Relaxed structures from a DFT study of these cases:
- a 2-atom Zn cluster on 4H-SiC(0001), with one H on each top Si atom
- a single Zn adatom on 4H-SiC(0001), with one H on each top Si atom
- a 3-atom Zn cluster on 4H-SiC(0001), with one H on each top Si atom
- a 4-atom Zn cluster on 4H-SiC(0001), with one H on each top Si atom
- a 5-atom Zn cluster on 4H-SiC(0001), with one H on each top Si atom
- a 6-atom Zn cluster on 4H-SiC(0001), with one H on each top Si atom

They can include metastable forms and reference structures, such as a clean host or a free molecule. Learned potentials proposed many of the starting structures, and made any amorphous part.

A slab (C48H24Si48Zn6), relaxed in r2SCAN+rVV10 with the first 36 atoms held:
126
Lattice="10.6518 0 0 -5.3259 9.2248 0 0 0 29.3" pbc="T T F"
H 0 0 2
H 5.326 0 2
H 2.663 1.537 2
H 7.989 1.537 2
H 0 3.075 2
H 5.326 3.075 2
H -2.663 4.612 2
H 2.663 4.612 2
H 0 6.15 2
H 5.326 6.15 2
H -2.663 7.687 2
H 2.663 7.687 2
C 0 0 3.098
C 5.326 0 3.098
C 2.663 1.537 3.098
C 7.989 1.537 3.098
C 0 3.075 3.098
C 5.326 3.075 3.098
C -2.663 4.612 3.098
C 2.663 4.612 3.098
C 0 6.15 3.098
C 5.326 6.15 3.098
C -2.663 7.687 3.098
C 2.663 7.687 3.098
Si 3.551 0 3.729
Si 8.876 0 3.729
Si 0.888 1.537 3.729
Si 6.214 1.537 3.729
Si -1.775 3.075 3.729
Si 3.551 3.075 3.729
Si 0.888 4.612 3.729
Si 6.214 4.612 3.729
Si -1.775 6.15 3.729
Si 3.551 6.15 3.729
Si -4.438 7.687 3.729
Si 0.888 7.687 3.729
C 8.877 -0.001 5.617
C 0.888 1.537 5.617
C 6.214 1.536 5.617
C -1.776 3.075 5.617
C 3.55 3.074 5.617
C 0.887 4.612 5.617
C 6.213 4.611 5.617
C -1.775 6.149 5.617
C 3.551 6.149 5.617
C -4.438 7.687 5.617
C 0.888 7.686 5.617
C -1.775 9.224 5.617
Si 2.662 1.536 6.244
Si 7.988 1.536 6.245
Si -0.001 3.074 6.244
Si 5.325 3.073 6.245
Si 2.662 4.611 6.244
Si 7.988 4.611 6.245
Si -0.001 6.148 6.245
Si 5.325 6.148 6.244
Si -2.664 7.686 6.245
Si 2.663 7.686 6.245
Si 0 9.223 6.245
Si 5.326 9.223 6.244
C 2.662 1.535 8.128
C 7.988 1.535 8.128
C -0.002 3.073 8.127
C 5.324 3.072 8.128
C 2.662 4.611 8.127
C 7.987 4.61 8.128
C -0.001 6.147 8.129
C 5.325 6.146 8.128
C -2.664 7.685 8.129
C 2.662 7.685 8.128
C -0.001 9.222 8.129
C 5.325 9.223 8.127
Si 4.436 1.534 8.763
Si 9.763 1.534 8.762
Si 1.773 3.073 8.761
Si 7.099 3.071 8.762
Si -0.89 4.609 8.763
Si 4.437 4.609 8.763
Si 1.774 6.147 8.763
Si 7.099 6.146 8.763
Si -0.889 7.684 8.761
Si 4.438 7.684 8.761
Si -3.553 9.223 8.762
Si 1.775 9.221 8.763
C 1.774 -0.001 10.655
C 4.435 1.535 10.657
C 9.763 1.535 10.652
C 1.773 3.076 10.65
C 7.098 3.07 10.652
C -0.89 4.609 10.656
C 4.437 4.61 10.654
C 1.775 6.149 10.657
C 7.1 6.146 10.657
C -0.889 7.685 10.656
C 4.44 7.685 10.65
C 1.775 9.222 10.655
Si 2.659 1.54 11.27
Si 7.989 1.536 11.27
Si -0.001 3.071 11.27
Si 5.325 3.073 11.274
Si 2.662 4.61 11.274
Si 7.985 4.606 11.272
Si -0.001 6.147 11.263
Si 5.324 6.148 11.273
Si -2.665 7.687 11.262
Si 2.668 7.686 11.271
Si 0 9.223 11.263
Si 5.324 9.224 11.269
H 5.324 0 12.765
H 2.651 1.544 12.762
H 7.984 1.534 12.763
H 0.001 3.074 12.763
H 5.327 3.068 12.765
H 2.66 4.609 12.765
H 7.984 4.597 12.764
H 0.003 6.152 12.767
H 5.324 6.151 12.765
H -2.659 7.681 12.767
H 2.675 7.689 12.762
H -5.322 9.22 12.763
Zn -1.819 6.372 14.886
Zn 0.785 7.543 14.931
Zn -1.696 9.202 14.915
Zn 6.001 0.854 15.016
Zn 0.333 5.031 15.019
Zn -3.864 7.855 15.014

A slab (C48H24Si48Zn6), relaxed in r2SCAN+rVV10 with the first 36 atoms held:
126
Lattice="10.6518 0 0 -5.3259 9.2248 0 0 0 29.3" pbc="T T F"
H 0 0 2
H 5.326 0 2
H 2.663 1.537 2
H 7.989 1.537 2
H 0 3.075 2
H 5.326 3.075 2
H -2.663 4.612 2
H 2.663 4.612 2
H 0 6.15 2
H 5.326 6.15 2
H -2.663 7.687 2
H 2.663 7.687 2
C 0 0 3.098
C 5.326 0 3.098
C 2.663 1.537 3.098
C 7.989 1.537 3.098
C 0 3.075 3.098
C 5.326 3.075 3.098
C -2.663 4.612 3.098
C 2.663 4.612 3.098
C 0 6.15 3.098
C 5.326 6.15 3.098
C -2.663 7.687 3.098
C 2.663 7.687 3.098
Si 3.551 0 3.729
Si 8.876 0 3.729
Si 0.888 1.537 3.729
Si 6.214 1.537 3.729
Si -1.775 3.075 3.729
Si 3.551 3.075 3.729
Si 0.888 4.612 3.729
Si 6.214 4.612 3.729
Si -1.775 6.15 3.729
Si 3.551 6.15 3.729
Si -4.438 7.687 3.729
Si 0.888 7.687 3.729
C 3.55 0 5.617
C 8.876 -0.001 5.617
C 0.887 1.537 5.617
C 6.214 1.537 5.617
C -1.775 3.074 5.617
C 3.551 3.074 5.617
C 0.888 4.612 5.616
C 6.214 4.612 5.617
C -1.776 6.149 5.617
C 3.551 6.149 5.617
C -4.439 7.687 5.617
C 0.888 7.687 5.617
Si 2.662 1.536 6.245
Si 7.988 1.536 6.245
Si -0.001 3.074 6.245
Si 5.326 3.073 6.245
Si 2.662 4.611 6.245
Si 7.989 4.611 6.245
Si 0 6.148 6.245
Si 5.326 6.149 6.245
Si -2.664 7.686 6.245
Si 2.662 7.686 6.245
Si -0.001 9.223 6.245
Si 5.325 9.224 6.245
C 2.662 1.536 8.129
C 7.987 1.535 8.13
C -0.001 3.073 8.129
C 5.325 3.073 8.128
C 2.662 4.61 8.128
C 7.988 4.61 8.128
C -0.001 6.148 8.128
C 5.325 6.147 8.128
C -2.664 7.685 8.128
C 2.662 7.685 8.129
C -0.002 9.223 8.128
C 5.325 9.223 8.13
Si 4.437 1.535 8.763
Si 9.763 1.536 8.764
Si 1.774 3.073 8.765
Si 7.099 3.073 8.764
Si -0.889 4.61 8.765
Si 4.437 4.609 8.763
Si 1.773 6.146 8.763
Si 7.101 6.147 8.763
Si -0.889 7.684 8.763
Si 4.437 7.684 8.762
Si -3.551 9.222 8.763
Si 1.773 9.221 8.763
C -0.888 1.537 10.659
C 4.437 1.537 10.654
C 1.775 3.073 10.656
C 7.1 3.074 10.656
C -0.888 4.611 10.656
C 4.436 4.61 10.653
C 1.773 6.147 10.656
C 7.101 6.148 10.654
C -0.89 7.685 10.654
C 4.438 7.683 10.658
C -3.551 9.222 10.656
C 1.772 9.223 10.657
Si 2.663 1.536 11.274
Si 7.987 1.537 11.265
Si 0.001 3.077 11.275
Si 5.324 3.074 11.273
Si -2.663 4.613 11.273
Si 2.663 4.61 11.274
Si -0.003 6.149 11.274
Si 5.328 6.144 11.272
Si -2.663 7.684 11.274
Si 2.661 7.685 11.265
Si -0.006 9.223 11.272
Si 5.326 9.222 11.265
H 5.321 0 12.764
H 2.661 1.53 12.766
H 7.986 1.531 12.768
H 0.001 3.074 12.768
H 5.328 3.076 12.765
H 2.662 4.616 12.766
H 7.984 4.607 12.766
H 5.327 6.142 12.763
H 0.004 6.151 12.766
H -2.665 7.688 12.766
H 2.662 7.685 12.768
H -5.324 9.22 12.768
Zn 7.167 0.042 14.943
Zn 9.59 1.371 14.915
Zn 1.119 0.085 15.044
Zn 2.096 6.749 15.048
Zn 4.444 7.738 14.958
Zn 7.361 2.577 15.066

A slab (C48H24Si48Zn6), relaxed in r2SCAN+rVV10 with the first 36 atoms held:
126
Lattice="10.6518 0 0 -5.3259 9.2248 0 0 0 29.3" pbc="T T F"
H 0 0 2
H 5.326 0 2
H 2.663 1.537 2
H 7.989 1.537 2
H 0 3.075 2
H 5.326 3.075 2
H -2.663 4.612 2
H 2.663 4.612 2
H 0 6.15 2
H 5.326 6.15 2
H -2.663 7.687 2
H 2.663 7.687 2
C 0 0 3.098
C 5.326 0 3.098
C 2.663 1.537 3.098
C 7.989 1.537 3.098
C 0 3.075 3.098
C 5.326 3.075 3.098
C -2.663 4.612 3.098
C 2.663 4.612 3.098
C 0 6.15 3.098
C 5.326 6.15 3.098
C -2.663 7.687 3.098
C 2.663 7.687 3.098
Si 3.551 0 3.729
Si 8.876 0 3.729
Si 0.888 1.537 3.729
Si 6.214 1.537 3.729
Si -1.775 3.075 3.729
Si 3.551 3.075 3.729
Si 0.888 4.612 3.729
Si 6.214 4.612 3.729
Si -1.775 6.15 3.729
Si 3.551 6.15 3.729
Si -4.438 7.687 3.729
Si 0.888 7.687 3.729
C 3.55 0 5.617
C 8.876 -0.001 5.617
C 0.887 1.537 5.616
C 6.213 1.537 5.617
C 3.55 3.075 5.617
C 8.875 3.074 5.617
C 0.887 4.612 5.617
C 6.214 4.612 5.617
C -1.776 6.149 5.617
C 3.551 6.149 5.616
C -4.438 7.687 5.617
C 0.887 7.687 5.617
Si 0 -0.001 6.245
Si 2.662 1.536 6.244
Si 7.988 1.535 6.245
Si -0.002 3.074 6.245
Si 5.325 3.074 6.244
Si 2.662 4.611 6.244
Si 7.988 4.611 6.245
Si -0.001 6.148 6.244
Si 5.326 6.149 6.244
Si -2.664 7.686 6.244
Si 2.662 7.686 6.245
Si -0.001 9.223 6.245
C 2.661 1.537 8.127
C 7.987 1.534 8.129
C -0.003 3.073 8.128
C 5.325 3.073 8.127
C 2.662 4.611 8.127
C 7.987 4.61 8.128
C -0.001 6.147 8.128
C 5.325 6.148 8.127
C -2.665 7.685 8.128
C 2.662 7.686 8.128
C -0.002 9.223 8.128
C 5.325 9.224 8.128
Si 4.435 1.536 8.761
Si 9.762 1.535 8.765
Si 1.772 3.074 8.761
Si 7.099 3.071 8.763
Si -0.89 4.609 8.763
Si 4.437 4.61 8.761
Si 1.775 6.147 8.761
Si 7.099 6.146 8.762
Si -0.89 7.684 8.759
Si 4.438 7.685 8.761
Si -3.552 9.224 8.763
Si 1.773 9.221 8.764
C 1.77 3.076 10.649
C 1.774 0 10.656
C 4.435 1.537 10.653
C 9.762 1.535 10.656
C 7.099 3.07 10.653
C -0.89 4.611 10.658
C 4.437 4.61 10.652
C 1.776 6.149 10.655
C 7.098 6.147 10.656
C -0.89 7.684 10.653
C 4.439 7.687 10.65
C 1.773 9.221 10.657
Si 2.659 1.542 11.27
Si 7.988 1.535 11.275
Si -0.001 3.073 11.275
Si 5.324 3.073 11.268
Si 2.663 4.609 11.269
Si 7.985 4.608 11.274
Si 0.001 6.149 11.261
Si 5.322 6.149 11.269
Si -2.665 7.685 11.262
Si 2.667 7.686 11.271
Si -0.005 9.224 11.259
Si 5.324 9.224 11.275
H 7.982 1.534 12.766
H 2.66 1.556 12.761
H 0.001 3.076 12.766
H 5.325 3.057 12.765
H 2.663 4.606 12.762
H 7.98 4.603 12.766
H 0 6.155 12.766
H 5.321 6.152 12.763
H -2.655 7.689 12.766
H 2.673 7.682 12.763
H -0.007 9.212 12.762
H 5.328 9.219 12.767
Zn -1.487 6.191 14.878
Zn 0.781 7.996 14.894
Zn -1.91 8.956 14.921
Zn 5.479 1.229 14.976
Zn 0.949 5.443 15.062
Zn -3.812 7.266 15.051

A slab (C48H24Si48Zn6), relaxed in r2SCAN+rVV10 with the first 36 atoms held:
126
Lattice="10.6518 0 0 -5.3259 9.2248 0 0 0 29.3" pbc="T T F"
H 0 0 2
H 5.326 0 2
H 2.663 1.537 2
H 7.989 1.537 2
H 0 3.075 2
H 5.326 3.075 2
H -2.663 4.612 2
H 2.663 4.612 2
H 0 6.15 2
H 5.326 6.15 2
H -2.663 7.687 2
H 2.663 7.687 2
C 0 0 3.098
C 5.326 0 3.098
C 2.663 1.537 3.098
C 7.989 1.537 3.098
C 0 3.075 3.098
C 5.326 3.075 3.098
C -2.663 4.612 3.098
C 2.663 4.612 3.098
C 0 6.15 3.098
C 5.326 6.15 3.098
C -2.663 7.687 3.098
C 2.663 7.687 3.098
Si 3.551 0 3.729
Si 8.876 0 3.729
Si 0.888 1.537 3.729
Si 6.214 1.537 3.729
Si -1.775 3.075 3.729
Si 3.551 3.075 3.729
Si 0.888 4.612 3.729
Si 6.214 4.612 3.729
Si -1.775 6.15 3.729
Si 3.551 6.15 3.729
Si -4.438 7.687 3.729
Si 0.888 7.687 3.729
C 3.55 0 5.617
C 0.887 1.538 5.617
C 6.214 1.536 5.617
C -1.775 3.074 5.617
C 3.551 3.074 5.617
C 0.888 4.613 5.617
C 6.214 4.611 5.617
C 3.551 6.149 5.617
C -1.776 6.15 5.617
C -4.439 7.687 5.617
C 0.888 7.687 5.617
C 3.55 9.224 5.617
Si -0.001 -0.001 6.245
Si 2.662 1.537 6.246
Si 7.989 1.536 6.246
Si 0 3.074 6.246
Si 5.326 3.072 6.246
Si -2.663 4.611 6.245
Si 2.662 4.61 6.245
Si -0.001 6.148 6.246
Si 5.326 6.148 6.245
Si -2.664 7.687 6.245
Si 2.662 7.685 6.245
Si -0.001 9.223 6.246
C 2.663 1.537 8.13
C 7.988 1.535 8.129
C -0.001 3.074 8.13
C 5.326 3.071 8.129
C 2.663 4.61 8.129
C 7.988 4.61 8.129
C -0.002 6.149 8.13
C 5.326 6.146 8.129
C -2.664 7.687 8.129
C 2.662 7.684 8.129
C -0.001 9.223 8.129
C 5.325 9.223 8.129
Si 4.437 1.534 8.767
Si 9.763 1.536 8.765
Si 1.774 3.073 8.766
Si 7.101 3.072 8.766
Si -0.889 4.61 8.766
Si 4.438 4.607 8.764
Si -3.55 6.147 8.762
Si 1.773 6.145 8.763
Si -0.89 7.685 8.766
Si 4.438 7.684 8.761
Si -3.552 9.224 8.765
Si 1.773 9.223 8.763
C 1.774 -0.001 10.658
C 7.1 0 10.653
C 4.438 1.535 10.659
C 9.763 1.535 10.658
C 1.775 3.073 10.659
C 7.101 3.072 10.659
C -0.889 4.611 10.659
C 4.437 4.608 10.656
C -3.55 6.149 10.653
C 1.774 6.147 10.655
C -0.888 7.687 10.658
C 4.438 7.685 10.653
Si 5.327 -0.001 11.278
Si 2.663 1.537 11.278
Si 7.988 1.536 11.276
Si -0.001 3.074 11.276
Si 5.326 3.073 11.277
Si 2.663 4.612 11.276
Si 7.987 4.612 11.276
Si -0.001 6.149 11.275
Si 5.328 6.146 11.26
Si -2.663 7.687 11.274
Si 2.66 7.687 11.26
Si 5.325 9.223 11.273
H 2.661 1.535 12.769
H 7.987 1.528 12.769
H -0.001 3.072 12.767
H 5.324 3.079 12.77
H 2.665 4.617 12.769
H 7.982 4.619 12.768
H 5.33 6.149 12.759
H 0.005 6.152 12.768
H -2.668 7.68 12.767
H 2.661 7.69 12.758
H 0.009 9.221 12.77
H 5.319 9.211 12.769
Zn 4.235 7.321 14.735
Zn 5.028 4.897 15.616
Zn 1.746 6.799 15.63
Zn -3.995 6.982 15.714
Zn 8.081 0.013 15.771
Zn 4.012 6.948 17.22

A slab (C48H24Si48Zn6), relaxed in r2SCAN+rVV10 with the first 36 atoms held:
126
Lattice="10.6518 0 0 -5.3259 9.2248 0 0 0 29.3" pbc="T T F"
H 0 0 2
H 5.326 0 2
H 2.663 1.537 2
H 7.989 1.537 2
H 0 3.075 2
H 5.326 3.075 2
H -2.663 4.612 2
H 2.663 4.612 2
H 0 6.15 2
H 5.326 6.15 2
H -2.663 7.687 2
H 2.663 7.687 2
C 0 0 3.098
C 5.326 0 3.098
C 2.663 1.537 3.098
C 7.989 1.537 3.098
C 0 3.075 3.098
C 5.326 3.075 3.098
C -2.663 4.612 3.098
C 2.663 4.612 3.098
C 0 6.15 3.098
C 5.326 6.15 3.098
C -2.663 7.687 3.098
C 2.663 7.687 3.098
Si 3.551 0 3.729
Si 8.876 0 3.729
Si 0.888 1.537 3.729
Si 6.214 1.537 3.729
Si -1.775 3.075 3.729
Si 3.551 3.075 3.729
Si 0.888 4.612 3.729
Si 6.214 4.612 3.729
Si -1.775 6.15 3.729
Si 3.551 6.15 3.729
Si -4.438 7.687 3.729
Si 0.888 7.687 3.729
C 3.55 0 5.617
C 8.876 -0.001 5.617
C 0.888 1.537 5.617
C 6.214 1.537 5.617
C -1.775 3.074 5.617
C 3.551 3.075 5.617
C 0.888 4.612 5.617
C 6.214 4.612 5.617
C -1.775 6.15 5.617
C 3.551 6.149 5.617
C -4.438 7.687 5.617
C 0.888 7.687 5.617
Si 2.663 1.536 6.244
Si 7.988 1.536 6.245
Si 0 3.074 6.244
Si 5.326 3.074 6.244
Si -2.663 4.611 6.244
Si 2.663 4.611 6.245
Si 0 6.148 6.244
Si 5.326 6.149 6.245
Si -2.663 7.686 6.245
Si 2.662 7.686 6.245
Si 0 9.223 6.244
Si 5.325 9.223 6.244
C 2.662 1.535 8.128
C 7.988 1.536 8.128
C -0.001 3.073 8.128
C 5.325 3.073 8.127
C 2.662 4.61 8.128
C 7.988 4.611 8.127
C 0 6.147 8.127
C 5.326 6.147 8.129
C -2.664 7.686 8.128
C 2.662 7.685 8.129
C -0.001 9.223 8.127
C 5.325 9.223 8.129
Si 4.437 1.535 8.762
Si 9.763 1.535 8.762
Si 1.773 3.071 8.762
Si 7.1 3.074 8.761
Si -0.889 4.609 8.762
Si 4.437 4.609 8.762
Si 1.774 6.146 8.762
Si 7.101 6.147 8.762
Si -0.888 7.685 8.761
Si 4.437 7.684 8.76
Si -3.551 9.222 8.762
Si 1.773 9.223 8.762
C 7.099 0 10.655
C 4.437 1.535 10.653
C 9.761 1.536 10.656
C 1.773 3.07 10.652
C 7.098 3.076 10.65
C -0.888 4.61 10.653
C 4.436 4.609 10.656
C -3.549 6.149 10.656
C 1.774 6.146 10.656
C -0.884 7.685 10.65
C 4.437 7.685 10.655
C -3.55 9.221 10.656
Si 0 -0.001 11.261
Si 5.324 -0.001 11.273
Si 2.663 1.536 11.272
Si 7.985 1.541 11.27
Si -0.001 3.074 11.272
Si 5.326 3.072 11.273
Si -2.662 4.61 11.272
Si 2.66 4.606 11.272
Si -0.002 6.148 11.272
Si 5.327 6.147 11.261
Si -2.657 7.685 11.27
Si 2.661 7.686 11.261
H 2.657 1.534 12.764
H 7.982 1.544 12.762
H 0.001 3.067 12.764
H 5.328 3.075 12.764
H 2.657 4.602 12.764
H 7.986 4.61 12.764
H 0 6.151 12.764
H 5.325 6.152 12.764
H -2.652 7.685 12.762
H 2.666 7.687 12.764
H 0 9.221 12.764
H 5.324 9.22 12.764
Zn 3.635 6.322 14.884
Zn 6.141 7.653 14.897
Zn 3.587 9.173 14.899
Zn 0.589 0.95 15.023
Zn 5.869 5.12 15.043
Zn 1.508 7.7 15.044

A slab (C48H24Si48Zn6), relaxed in r2SCAN+rVV10 with the first 36 atoms held:
126
Lattice="10.6518 0 0 -5.3259 9.2248 0 0 0 29.3" pbc="T T F"
H 0 0 2
H 5.326 0 2
H 2.663 1.537 2
H 7.989 1.537 2
H 0 3.075 2
H 5.326 3.075 2
H -2.663 4.612 2
H 2.663 4.612 2
H 0 6.15 2
H 5.326 6.15 2
H -2.663 7.687 2
H 2.663 7.687 2
C 0 0 3.098
C 5.326 0 3.098
C 2.663 1.537 3.098
C 7.989 1.537 3.098
C 0 3.075 3.098
C 5.326 3.075 3.098
C -2.663 4.612 3.098
C 2.663 4.612 3.098
C 0 6.15 3.098
C 5.326 6.15 3.098
C -2.663 7.687 3.098
C 2.663 7.687 3.098
Si 3.551 0 3.729
Si 8.876 0 3.729
Si 0.888 1.537 3.729
Si 6.214 1.537 3.729
Si -1.775 3.075 3.729
Si 3.551 3.075 3.729
Si 0.888 4.612 3.729
Si 6.214 4.612 3.729
Si -1.775 6.15 3.729
Si 3.551 6.15 3.729
Si -4.438 7.687 3.729
Si 0.888 7.687 3.729
C 3.551 0 5.617
C 8.877 0 5.617
C 0.888 1.537 5.617
C 6.214 1.538 5.616
C -1.775 3.075 5.616
C 3.551 3.075 5.616
C 0.888 4.612 5.616
C 6.214 4.613 5.617
C 3.551 6.15 5.617
C -1.775 6.15 5.617
C -4.438 7.687 5.617
C 0.888 7.687 5.617
Si 0 -0.001 6.245
Si 5.327 0 6.245
Si 2.663 1.537 6.245
Si 7.989 1.537 6.245
Si 0 3.074 6.245
Si 5.326 3.075 6.245
Si -2.663 4.612 6.245
Si 2.663 4.612 6.245
Si 0 6.149 6.245
Si 5.326 6.149 6.245
Si -2.663 7.687 6.245
Si 2.663 7.687 6.245
C 5.327 0 8.128
C 2.664 1.536 8.128
C 7.989 1.538 8.128
C -0.001 3.074 8.127
C 5.326 3.075 8.128
C -2.663 4.613 8.128
C 2.663 4.612 8.129
C 0 6.149 8.128
C 5.326 6.149 8.13
C -2.662 7.687 8.129
C 2.663 7.687 8.13
C -5.326 9.224 8.129
Si 1.776 -0.001 8.764
Si 7.101 0 8.763
Si -0.888 1.537 8.763
Si 4.439 1.538 8.763
Si 1.775 3.073 8.762
Si 7.101 3.076 8.762
Si -0.887 4.612 8.763
Si 4.437 4.611 8.764
Si -3.55 6.15 8.764
Si 1.775 6.148 8.764
Si -0.886 7.687 8.762
Si 4.438 7.687 8.762
C 7.101 0.001 10.657
C -0.889 1.538 10.656
C 4.439 1.537 10.654
C 1.774 3.071 10.651
C 7.1 3.077 10.651
C -0.888 4.612 10.653
C 4.437 4.611 10.658
C 1.775 6.148 10.657
C -3.549 6.15 10.657
C -0.884 7.687 10.651
C 4.438 7.687 10.657
C -3.549 9.223 10.657
Si 0.001 0.001 11.264
Si 5.325 0 11.274
Si 2.664 1.538 11.274
Si 7.986 1.542 11.271
Si 0 3.076 11.273
Si 5.327 3.074 11.274
Si -2.662 4.611 11.273
Si 2.66 4.607 11.273
Si -0.002 6.149 11.273
Si 5.327 6.149 11.264
Si -2.657 7.687 11.272
Si 2.662 7.687 11.264
H 2.66 1.538 12.765
H 7.984 1.546 12.763
H 0.002 3.074 12.764
H 5.329 3.075 12.765
H 2.656 4.602 12.764
H 7.987 4.61 12.765
H -0.001 6.152 12.764
H 5.324 6.153 12.768
H -2.651 7.686 12.764
H 2.667 7.688 12.767
H 0 9.221 12.765
H 5.325 9.223 12.767
Zn 3.695 6.284 14.893
Zn 6.121 7.733 14.908
Zn 3.537 9.135 14.905
Zn 0.504 1.031 15.055
Zn 5.982 5.184 15.054
Zn 1.509 7.582 15.061

A slab (C48H24Si48Zn6), relaxed in r2SCAN+rVV10 with the first 36 atoms held:
126
Lattice="10.6518 0 0 -5.3259 9.2248 0 0 0 29.3" pbc="T T F"
H 0 0 2
H 5.326 0 2
H 2.663 1.537 2
H 7.989 1.537 2
H 0 3.075 2
H 5.326 3.075 2
H -2.663 4.612 2
H 2.663 4.612 2
H 0 6.15 2
H 5.326 6.15 2
H -2.663 7.687 2
H 2.663 7.687 2
C 0 0 3.098
C 5.326 0 3.098
C 2.663 1.537 3.098
C 7.989 1.537 3.098
C 0 3.075 3.098
C 5.326 3.075 3.098
C -2.663 4.612 3.098
C 2.663 4.612 3.098
C 0 6.15 3.098
C 5.326 6.15 3.098
C -2.663 7.687 3.098
C 2.663 7.687 3.098
Si 3.551 0 3.729
Si 8.876 0 3.729
Si 0.888 1.537 3.729
Si 6.214 1.537 3.729
Si -1.775 3.075 3.729
Si 3.551 3.075 3.729
Si 0.888 4.612 3.729
Si 6.214 4.612 3.729
Si -1.775 6.15 3.729
Si 3.551 6.15 3.729
Si -4.438 7.687 3.729
Si 0.888 7.687 3.729
C 3.551 0 5.617
C 8.877 -0.001 5.617
C 0.888 1.538 5.617
C 6.214 1.537 5.617
C -1.775 3.074 5.617
C 3.551 3.075 5.617
C 0.888 4.613 5.617
C 6.215 4.612 5.617
C -1.775 6.15 5.617
C 3.552 6.15 5.617
C -4.437 7.688 5.617
C 0.888 7.687 5.617
Si 0.001 0.001 6.245
Si 5.327 0 6.246
Si 2.663 1.538 6.246
Si 7.99 1.537 6.245
Si 0 3.075 6.245
Si 5.326 3.075 6.245
Si -2.662 4.612 6.245
Si 2.664 4.613 6.245
Si 0.001 6.15 6.246
Si 5.327 6.15 6.245
Si -2.662 7.688 6.246
Si 2.664 7.687 6.246
C 0.001 0.001 8.129
C 5.327 0.001 8.131
C 2.663 1.539 8.13
C 7.99 1.537 8.128
C 0 3.076 8.129
C 5.326 3.075 8.128
C -2.662 4.612 8.129
C 2.664 4.614 8.128
C 0.001 6.151 8.131
C 5.328 6.15 8.128
C -2.662 7.688 8.131
C 2.665 7.688 8.129
Si 1.776 0.002 8.765
Si 7.103 0.001 8.764
Si -0.887 1.539 8.765
Si 4.439 1.54 8.764
Si 1.776 3.078 8.763
Si 7.102 3.074 8.762
Si -0.887 4.613 8.764
Si 4.439 4.614 8.762
Si -3.549 6.15 8.764
Si 1.777 6.151 8.764
Si -0.887 7.688 8.763
Si 4.441 7.688 8.763
C 1.776 0.002 10.659
C 7.104 0 10.659
C -0.886 1.538 10.656
C 4.438 1.54 10.658
C 1.775 3.078 10.653
C 7.101 3.072 10.652
C -0.888 4.612 10.658
C 4.439 4.614 10.652
C -3.55 6.148 10.657
C 1.778 6.151 10.657
C -0.887 7.689 10.659
C 4.443 7.688 10.652
Si 0 0.001 11.277
Si 5.327 0.003 11.266
Si 2.661 1.543 11.274
Si 7.991 1.539 11.277
Si 0.002 3.074 11.277
Si 5.328 3.078 11.272
Si 2.665 4.612 11.272
Si 7.987 4.607 11.273
Si 0.002 6.149 11.266
Si 5.325 6.15 11.272
Si -2.664 7.687 11.265
Si 2.67 7.687 11.273
H 5.33 0.001 12.771
H 2.659 1.545 12.766
H 7.987 1.542 12.767
H 0.006 3.077 12.767
H 5.33 3.082 12.764
H 2.662 4.613 12.765
H 7.981 4.603 12.764
H -0.005 6.151 12.769
H 5.327 6.151 12.765
H -2.66 7.687 12.769
H 2.675 7.685 12.765
H 5.325 9.222 12.768
Zn -1.524 6.172 14.93
Zn 0.793 7.924 14.923
Zn -1.879 8.982 14.9
Zn 5.554 1.174 15.065
Zn 0.88 5.376 15.072
Zn -3.798 7.324 15.069
